Computed values

Y2Ir3Ga (R-3m)
functional: rev-vdW-DF2
density of states within about 0.4 eV of the Fermi energy: 0.637 states/eV per atom